Compound	Symmetry	Case	Theory	Result	experiment
tetragonal ordered PbMo0.5W0.5O4	I-4	neutral vacant O site (Va(O)) (next to 1 W), supercell of 24 atoms	HSE06@PBE	theoretical max. energy gap near E_F 1.971 eV; theoretical energy of the lowest unoccupied state relative to the highest occupied state 1.925 eV	-
theta-Al2O3	-	neutral vacant Al site (Va(Al)) (4-fold site), supercell of 30 atoms	HSE06@PBE	theoretical max. energy gap near E_F 4.394 eV; theoretical energy of the lowest unoccupied state relative to the highest occupied state 0.706 eV; net spin magnetic moment per cell 3 Bohr magnetons; maximum site-projected spin moment 0.449 Bohr magnetons	undoped Al2O3 (θ, C2/m): band gap = 7.4 eV